According to PBEsol, tetragonal ordered Hf₀.₂Zr₀.₈O₂ [I4/m, #87] (-1.5% biaxial strain in the (001) plane) has a me* of 0.71 m_e.
According to PET-OMat-S+D3(BJ) (machine-learned potential), a 2D sheet of GaSbSe₃ (remark: without LO-TO splitting) has a highest optical phonon frequency at Γ of 230 1/cm.
At the PBE level, rhombohedral ScNaF₄ [R3̄m, #166] (+2.4% uniaxial strain along [0001], other dimensions held) (remark: doubtful) shows a hole conductivity effective mass (directional harmonic mean) of 3.008 m_e.
According to PBEsol, orthorhombic Cr₃Hf₂ZrN₆ [Amm2, #38] has a formation enthalpy of -1.25 eV atom⁻¹.
According to PBEsol, a 2D sheet of AsSbSeTe₂ has an electron affinity (EA) of 4.27 eV.
According to PBEsol, rhombohedral Gd₂SeO [R3̄m, #166] has a volume per atom of 18.6 Å^3/atom.
At the PET-OMAD-S (machine-learned potential) level, cubic CaTiO3 [Pm-3m] (at 3 GPa) (remark: without LO-TO splitting) shows a highest optical phonon frequency at Γ of 596 1/cm.
According to PBE+U, monoclinic Cs₄Co₃ZnF₁₂ [C2, #5] has a volume per atom of 16.9 Å^3/atom.
At the optB88-vdW level, trigonal K₂PtC₂ [P3̄m1, #164] (+4.5% biaxial strain in the (11-20) plane) shows a theoretical energy gap of 1.17 eV.
At the r2SCAN level, Ag2CrMn3O8 [R-3m] shows a maximum local spin moment of 3.520 μB.
According to rVV10, tetragonal PbZrO₃ [P4mm, #99] (+1.2% biaxial strain in the (100) plane) (remark: doubtful) has a hole conductivity effective mass (directional harmonic mean) of 0.601 m_e.
According to PBEsol, CoNiSi4 [R-3m] (+1% uniaxial strain along [1-100]) has a DOS within ~0.4 eV of EF of 0.205 states/eV per atom, an energy difference ΔE with respect to the unstrained lattice of 0.832 meV atom⁻¹ and an axial stress under uniaxial loading (tensile positive) of 2.179 GPa.